TeSeO4 (Pmc21) was studied in r2SCAN+rVV10 (remark: doubtful: the cell and its end members may not have kept one structure), where its mixing enthalpy with respect to Pmc21 SeO2 and Pmc21 TeO2 equals -4.425 meV/atom.

Within DFT (LDA), Te3SeO8 (Pm) (remark: doubtful: it includes the strain energy of another functional's geometry) is found to have a mixing enthalpy with respect to Pmc21 SeO2 and Pmc21 TeO2 of 0.039 meV/atom.